First-principles data

According to RPBE//r2SCAN+rVV10, the etch step (*N)SiF3 + HF(g) → *NH + SiF4(g) (HF breaking the last Si-N back bond, with a neighbouring group of the surface as the proton's relay; once the site has reacted with 2 HF) on β-Si3N4(0001) slab capped with 6.0 OH/nm² and 6.0 NH/nm² (1.50 nm² surface cell) (remark: r2SCAN+rVV10 missed its lab check on barriers; a lower path may exist; the surface is metastable, as it has a lower form) has an Ea (from the adsorbed state) of 2.00 eV, an energy of the transition state with respect to the infinitely separated reactants of 1.71 eV and a reverse barrier height measured from the adsorbed product state of 2.57 eV.
According to PBEsol, interstitial F in a heterostructure of monoclinic ZrO2(010) between TiN(001) electrodes carrying 5.5 extra O per square nanometre (interface 1, 2.4 Å on the electrode side, density per area 9.2×10¹³ cm⁻²) (remark: one site in one model; the defect moves or rebonds away from this site; another form of the defect shifts it differently; only its sign was checked against measurements) has a ΔΦB,n (> 0 when the effective work function increases) of -0.01 eV.
At the PBEsol ΔSCF on r2SCAN+rVV10 geometries level, an F atom (in F3S, which has no bond to the surface; bonded to S; F-S 1.68 Å) of reacted SF6 (split into F3S (with no bond to the surface) and 3 × F (on Al)) on pristine aluminum (111) substrate (at a coverage of 0.91/nm²) (remark: its lab check passed, but had no case like this; other products may be lower; a charge-transfer final state, so the main line may lie higher) shows a F 1s BE (vs. EF, one-point calibration to experiment) of 684.21 eV.
At the ωB97M-V/SMD//B3LYP-D4 level, the first intermediate in the aqueous cleavage of the Zr-O bond of ZrF3-OSi(OH)3 (a cluster model of a silicate of Zr) by H3PO4 (3 further explicit waters, etchant at 1 mol/L, a path on which the metal first binds the new group; at this point: with the bond whole and a new group other than water on the metal) shows a Zr-O WBO (bond to leaving group) of 0.68, a q_IAO(central Zr) of 1.85 e and a q_IAO(leaving O) of -0.98 e.
At the DD-r2SCAN level, tin-site indium in rutile SnO2 in No. 136 (N↑ − N↓ equivalent to 2 μB at q = +1 and 1 μB at q = 0) (remark: such values missed their lab check) shows a vertical optical emission energy, conduction band to defect, charge +1 before capture of 1.67 eV and a vertical optical transition energy for hole ionization at q = +1 of 2.32 eV.
At the r²SCAN level, an O atom (bonded to 1 In and 3 Zn; 2.88 Å from the defect) at an O vacancy (charge +2; the missing O was bonded to 2 In and 2 Zn; nearest metals Zn at 2.1 Å, In at 2.2 Å, In at 2.6 Å, Zn at 2.8 Å and Zn at 3.1 Å) in amorphous indium gallium zinc oxide with an atomic ratio of In:Ga:Zn = 5:1:6 (remark: such values missed their lab check; a learned potential made the glass) shows a ¹⁷O quadrupolar coupling constant C_Q of 3.29 MHz and a η (EFG) of 0.35.
According to r²SCAN, a Ga atom (bonded to 4 O; 3.73 Å from the defect) at an O vacancy (charge 0; the missing O was bonded to 2 Ga and 1 Zn; nearest metals Ga at 1.6 Å, Zn at 1.8 Å, Ga at 2.3 Å, Ga at 2.5 Å and Zn at 3.4 Å) in amorphous gallium-zinc oxide (2:1 Ga:Zn) (remark: not checked against measurements; a learned potential made the glass; with the core hole its sign may differ) has an initial-state gallium 1s core-electron binding energy minus its mean value in the film without defects of 0.15 eV and an initial-state contribution to the Ga 1s binding energy shift, referenced to the same atom with no defect present of 0.36 eV.
According to TASK, the H-decorated V_O near the interface of SiO2 on relaxed (unstrained) Si0.25Ge0.75(001) (d_int = 0.0 Å (in a-SiO2, from interface #1)) (remark: one site in one model; the same calculation in HSE06 missed its lab check) has a trap energy ET − EV for the +1/-1 transition, with respect to the Si0.25Ge0.75 valence band of 0.13 eV.
At the optB86b-vdW on r2SCAN geometries level, Y migration by the vacancy mechanism in Pd2Si in P-62m (on Pd's site, paired with a vacancy of Pd, rich limits set by the pure elements or spontaneous vacancies, ignoring other compounds) (remark: the same calculation in r2SCAN missed its lab check; diffusion in real samples may be far faster) shows a Q with thermal equilibrium vacancies (Pd-rich limit) of 2.66 eV and a Q with thermal equilibrium vacancies (Si-rich limit) of 1.65 eV.
According to r2SCAN+rVV10, CH4/TiC(100), clean surface (undissociated, 0.82 molecules/nm²) has a min. nonbonded d(H···Ti), H in adsorbate, Ti in surface of 2.74 Å and a largest C-H bond length change upon adsorption of 0.004 Å.
At the HSE06 on r2SCAN geometries level, an In atom (bonded to 6 O; 3.70 Å from the defect) at an O vacancy with one H 4.2 Å away (charge -1; as H on metal; the missing O was bonded to 1 In and 2 Ga; the metals nearest to the vacant site are Zn at 1.7 Å, In at 1.8 Å, In at 2.3 Å, In at 2.4 Å and Ga at 3.5 Å) in amorphous indium gallium zinc oxide with an atomic ratio of In:Ga:Zn = 4:1:1 (remark: such values missed their lab check, which had only other elements; a learned potential made the glass; metals trap two of the electrons, and in HSE06 such forms are almost never as stable as charge +1) shows a ¹¹⁵In NMR quadrupolar coupling parameter C_Q of -171 MHz.
At the PBEsol ΔSCF on r2SCAN+rVV10 geometries level, an O atom (in C5MoO5; bonded to C and Mo) of reacted Mo(CO)6 (split into C5MoO5 (on Pd) and CO (on Pd)) on pristine palladium (111) substrate (at a coverage of 0.95/nm²) (remark: its lab check passed, but had no case like this; other products may be lower) shows an O 1s BE (vs. EF, one-point calibration to experiment) of 531.23 eV.
According to DD-PBE0 on HSE06 geometries, the vacancy–hafnium complex (V_In–Hf_In) in bixbyite In2O3 (charge -1, spin 1/2, on the In site with 6 O at a mean 2.18 Å and the In site with 6 O at a mean 2.19 Å, about C1 symmetry, nucleus: In with 6 O at 2.06 to 2.30 Å, 2.3 Å from the atom with the most spin) (remark: this charge is never the stable one) has an indium-115 quadrupole coupling constant eQV_zz/h of 119 MHz and a spin density integrated over the atom's Voronoi cell of -0.006 electrons.
According to r2SCAN molecular dynamics, the recoil ejection of SiF from the surface of (110)-oriented Si slab terminated with one H per top atom and then given 7.2 F-for-H substitutions per nm² (8.874 eV center-of-mass recoil of SiF along the outward normal, with its Si atom 1.33 Å below the highest atom and 3 Si-Si bonds to the substrate, cell area 1.25 nm², T = 0 K, one trajectory) has a normal kinetic energy of SiF at 115.29 fs of 0.41 eV and a normal kinetic energy of SiF at 155.79 fs of 0.33 eV.
According to r²SCAN, a Zn atom (bonded to 4 O; 2.55 Å from the defect) at an O vacancy (charge +2; the missing O was bonded to 4 Zn; nearest metals Zn at 2.1 Å, Zn at 2.4 Å, Zn at 2.6 Å, Zn at 3.0 Å and Ga at 3.2 Å) in amorphous gallium-zinc oxide (1:5 Ga:Zn) (remark: not checked against measurements; a learned potential made the glass; includes a lasting rearrangement of the glass; without the cell's charged background, about 0.2 eV higher per unit of positive charge; with the core hole its sign may differ) has an initial-state zinc 1s core-electron binding energy minus its mean value in the film without defects of 0.27 eV and an initial-state contribution to the Zn 1s binding energy shift, referenced to the same atom with no defect present of 0.80 eV.
According to HSE06 on r2SCAN geometries, a Zn atom (bonded to 5 O; to 4 O without the defect; 3.77 Å from the defect) at interstitial H (charge -1; as a hydroxyl; nearest metals Ga at 2.3 Å, Zn at 2.6 Å, In at 2.7 Å, Ga at 2.7 Å and Ga at 3.0 Å) in amorphous indium gallium zinc oxide with an atomic ratio of In:Ga:Zn = 3:2:1 (remark: such values missed their lab check; a learned potential made the glass; it may ionize in a larger cell; metals trap two of the electrons, and in HSE06 such forms are almost never as stable as charge +1) has a zinc-67 quadrupolar coupling C_Q of -18.1 MHz.
At the BEEF-vdW on rescaled rev-vdW-DF2 geometries level, Ta in place of one Ti atom 4.6 Å below the Si/Ti-terminated C54-TiSi2(131) surface (axes a < b < c) (remark: the same calculation in rev-vdW-DF2 missed its lab check on pure metals) shows an energy to replace one titanium atom with tantalum using the elemental solids as reservoirs of 0.17 eV.
At the HSE06 ΔSCF on r2SCAN geometries level, the boron–aluminum complex (B_N–Al_B) in h-BN in No. 194 (at the measured lattice, charge +2, atom: Al with 3 N at 2.00 to 2.24 Å and 4 B at 2.11 to 2.53 Å, part of the defect) (remark: such values missed their lab check, which had only other elements) shows a ΔEB(Al 2p) relative to Al_B (q = 0) of 3.35 eV.
At the LAK on r2SCAN geometries level, an O atom (bonded to 3 Ga; 1.99 Å from the defect) at interstitial H (charge -1; as a hydroxyl; nearest metals Ga at 2.4 Å, Ga at 2.5 Å, Ga at 2.7 Å, Ga at 2.9 Å and Ga at 3.2 Å) in a-Ga2O3 (remark: such values missed their lab check; a learned potential made the glass; metals trap two of the electrons; includes a lasting rearrangement of the glass; the sign means little, as η is near 1) shows a ¹⁷O quadrupolar coupling constant C_Q of -3.98 MHz.
At the harmonic transition-state theory on RPBE//rev-vdW-DF2 level, SiH4* → SiH3* + H* on the Si-terminated CoSi2(111) surface with 0.7 iPr-DAD/nm² preadsorbed (1.49 nm² cell, iPr-dad: 1,4-diisopropyl-1,4-diazabutadiene) (remark: DFT didn't follow the whole path; the reactant is unbound in this method, so this means little) shows a lg(k_fwd/s⁻¹) at 200 °C of 7.3, a lg(k_fwd/s⁻¹) at 300 °C of 8.1 and a lg(k_fwd/s⁻¹) at 400 °C of 8.7.
At the HSE06 ΔSCF level, a Si atom (bonded to 4 O at 1.60 to 1.64 Å; 2.8 Å from the defect's centre; 3.6 Å into the amorphous SiO2 from the interface) at an O vacancy (charge 0; 2.9 Å into the amorphous SiO2 from the interface) in a stack of amorphous InGaZnO4 with an amorphous SiO2 overlayer (model #2) (remark: atoms' shifts narrowly missed their lab check; one small model of the interface; includes a wider rearrangement of the stack; atoms move off their sites; the carrier is trapped on other atoms nearby; the frozen core made Si's shifts 12% too large in test molecules) shows a Si 2p binding energy shift with respect to the same atom without the defect of -0.12 eV.
At the r2SCAN on HSE06 geometries level, the vacancy–scandium complex (V_Ga–Sc_Ga) in α-GaN (charge -2, spin 1/2, about C1 symmetry, nucleus: Ga with 4 N at 1.95 Å, 3.49 Å from the atom with the most spin) (remark: the isotropic part lacks core polarization; in a test radical the isotropic part was over 25% off the all-electron value) shows a Fermi contact term for ⁶⁹Ga of -8.88 MHz and an anisotropic part (A∥ − a_iso)/2 of the ⁶⁹Ga hyperfine interaction of 0.49 MHz.
At the HSE06 level, interstitial hydrogen close to the interface between Si3N4 and GaN(1-100) (0.0 Å into the GaN from interface 2, bonded to 1 N at charge +1, bonded to 1 Si at charge -1, Fermi level at the VBM of GaN, against H2 molecules) (remark: one site in one model; the defect moves or rebonds away from this site; the H stays a proton, with its electrons on the stack's own atoms; not checked against measurements) shows a formation energy of the defect with charge q = 0 of 1.41 eV.
According to HSE06, aluminum-site silver in alpha-Al2O3 in No. 167 (charge +1, spin 1/2, about C1 symmetry, nucleus: O with 3 Al at 1.83 to 1.94 Å and 1 Ag at 2.07 Å, 2.07 Å from the atom with the most spin) has an atomic p spin population ρp (PAW sphere) of 0.199 electrons.